Calculated properties

CoHfAs2 (No. 129) by r²SCAN -> volume-normalized absorption cross section of a small nanosphere in water (400–700 nm) 14 μm²/μm³, volume-normalized absorption cross section of a small nanosphere in water (700–1350 nm) 4.3 μm²/μm³
HfCuSi (Pnma) by r²SCAN -> volume-normalized absorption cross section of a small nanosphere in water (400–700 nm) 13 μm²/μm³, volume-normalized absorption cross section of a small nanosphere in water (700–1350 nm) 5.8 μm²/μm³
Au4Cu2Y (No. 139) by r²SCAN -> volume-normalized absorption cross section of a small nanosphere in water (400–700 nm) 23 μm²/μm³, volume-normalized absorption cross section of a small nanosphere in water (700–1350 nm) 4.0 μm²/μm³
B2 NpTe by r2SCAN+rVV10 -> volume-normalized absorption cross section of a small nanosphere in water (400–700 nm) 11 μm²/μm³, volume-normalized absorption cross section of a small nanosphere in water (700–1350 nm) 7.6 μm²/μm³
InLa2F2 (No. 139) by r²SCAN -> volume-normalized absorption cross section of a small nanosphere in water (400–700 nm) 18 μm²/μm³, volume-normalized absorption cross section of a small nanosphere in water (700–1350 nm) 9.1 μm²/μm³
Ga3PdRh2Sc3 (No. 189) by r²SCAN -> volume-normalized absorption cross section of a small nanosphere in water (400–700 nm) 16 μm²/μm³, volume-normalized absorption cross section of a small nanosphere in water (700–1350 nm) 6.2 μm²/μm³
Pd4Cu4Au3 (Immm) by r²SCAN -> volume-normalized absorption cross section of a small nanosphere in water (400–700 nm) 22 μm²/μm³, volume-normalized absorption cross section of a small nanosphere in water (700–1350 nm) 4.9 μm²/μm³
Mg3Ag12Ga (P4/mmm) by r²SCAN -> volume-normalized absorption cross section of a small nanosphere in water (400–700 nm) 28 μm²/μm³, volume-normalized absorption cross section of a small nanosphere in water (700–1350 nm) 0.77 μm²/μm³